Formula, System, Theory, Remark, Result
a-Al2O3 (7.2 OH/nm²), "MoCl5 adsorbed on a full inhibitor layer of (dimethylamino)dimethyl(octyl)silane (bound by SiMe2(nOct)(NMe2) + H* → SiC10H23* + C2H7N; 2.7 per nm²), less one molecule per cell,, cell footprint 1.11 nm²", transition-state theory on optB88-vdW//r2SCAN+rVV10, "not checked against measurements; energies may be too low, as the slab itself rearranged; it binds more strongly between the inhibitors; one patch of a glass that a learned potential made; rates may be too high at low temperature; the slab has a lower form; with estimated vibrations", activation energy for molecular desorption from the Arrhenius equation at 400 °C 0.85 eV; base-10 logarithm of the rate constant for desorption of the intact molecule in s⁻¹ at 250 °C 8.4; base-10 logarithm of the rate constant for desorption of the intact molecule in s⁻¹ at 400 °C 10.2; base-10 logarithm of the rate constant for desorption of the intact molecule in s⁻¹ at 550 °C 11.4
a-SiO2 (4.1 OH/nm²), "MoO2Br2 adsorbed on a full inhibitor layer of acetic acid (bound by AcOH + OH* → C2H3O2* + H2O; 3.4 per nm²), cell footprint 1.45 nm²", transition-state theory on rev-vdW-DF2//r2SCAN+rVV10, not checked against measurements; one patch of a glass that a learned potential made; the slab has a lower form; with estimated vibrations, activation energy for molecular desorption from the Arrhenius equation at 400 °C 0.65 eV; base-10 logarithm of the rate constant for desorption of the intact molecule in s⁻¹ at 250 °C 11.6; base-10 logarithm of the rate constant for desorption of the intact molecule in s⁻¹ at 400 °C 13.1
amorphous Si3N4 with 4.3 NH2 and 4.3 NH per nm², "pivalic acid adsorbed, 1.16 nm² cell", transition-state theory on ωB97M-V//r2SCAN+rVV10, not checked against measurements; one patch of a glass that a learned potential made; the slab has a lower form, activation energy for molecular desorption from the Arrhenius equation at 250 °C 0.95 eV; base-10 logarithm of the rate constant for desorption of the intact molecule in s⁻¹ at 150 °C 6.5; base-10 logarithm of the rate constant for desorption of the intact molecule in s⁻¹ at 250 °C 8.7; base-10 logarithm of the rate constant for desorption of the intact molecule in s⁻¹ at 350 °C 10.1; base-10 logarithm of the rate constant for desorption of the intact molecule in s⁻¹ at 450 °C 11.2
bare W(110), "(cyclopentadienyl)tris(dimethylamido)hafnium adsorbed on a full inhibitor layer of 3-hexyne (bound by hexyne → C6H9* + ½ H2; 3.4 per nm²), less one molecule per cell,, 1.48 nm² cell", transition-state theory on optB88-vdW//r2SCAN+rVV10, not checked against measurements; with estimated vibrations, activation energy for molecular desorption from the Arrhenius equation at 250 °C 1.20 eV; base-10 logarithm of the rate constant for desorption of the intact molecule in s⁻¹ at 150 °C 9.7; base-10 logarithm of the rate constant for desorption of the intact molecule in s⁻¹ at 250 °C 12.4